First-principles data

## Sb2Se3 (P21/m)
PBEsol results
G_VRH: 9.66 GPa
E_Hill: 25.80 GPa
Hill-averaged Poisson ratio: 0.335
longitudinal wave velocity of the polycrystalline aggregate: 2.635 km s⁻¹
shear sound speed (polycrystalline): 1.312 km s⁻¹
Debye temperature (elastic): 143.6 K
measured: Sb2Se3 (phase not stated): Debye temperature 240 K (80 K)

## cubic Ag7Sn (No. 225)
r2SCAN results
D(E) averaged from about 0.2 eV below to about 0.2 eV above EF: 0.239 states/eV per atom

## monoclinic V10AgAu (No. 12)
HSE06 results
D(E) averaged from about 0.4 eV below to about 0.4 eV above EF: 0.800 states/eV per atom

## monoclinic ordered Zr2PSe1.5S0.5 (No. 6), uniaxially strained by -2.25% along [100], zero transverse strain
HSE06+D3(BJ) results
remark: doubtful
D(E) averaged from about 0.2 eV below to about 0.2 eV above EF: 0.258 states/eV per atom

## HgZn3SSe3 (P3m1)
PBEsol results
enthalpy of formation: -0.55 eV/atom

## tetragonal Al3P2As (No. 119)
PBEsol results
remark: doubtful
average electron effective mass: 0.32 mₑ

## orthorhombic GaAl2P2N (No. 44)
PBEsol results
remark: without LO-TO splitting
ω_max(Γ): 527 cm^-1

## tetragonal ordered Hf0.5Zr0.5GeO4 (No. 119)
r2SCAN results
atomic volume: 11.7 Å3/atom

## cubic MgZrAuZn (No. 216)
WC results
atomic volume: 17.7 Å3/atom

## orthorhombic ordered Ge0.5Si0.5O2 (No. 65)
r2SCAN+D3(BJ) results
atomic volume: 8.5 Å3/atom

## Zr5VC6 (P-3m1), on the lattice of Ta5VC6
LDA results
D(E) averaged from about 0.4 eV below to about 0.4 eV above EF: 0.259 states/eV per atom

## FeB-type zirconium monogermanide
BLYP results
D(E) averaged from about 0.2 eV below to about 0.2 eV above EF: 0.266 states/eV per atom

## In2Al4P3Sb3 (P3m1), -3% biaxial strain in the (11-20) plane
PBEsol results
softest optical mode frequency at q = 0 (negative if unstable): 20.91 cm^-1

## orthorhombic V5Ge (No. 65), P = 15 GPa
mBEEF results
atomic volume: 12.4 Å3/atom

## tetragonal LuCo2Ge2 (No. 139), uniaxially strained by +3% along [001], zero transverse strain
PBEsol results
theoretical bandgap energy: 0.00 eV

## orthorhombic HfAu4Ga (No. 65)
PET-MAD-S 1.6 (machine-learned potential) results
enthalpy of formation: -0.38 eV/atom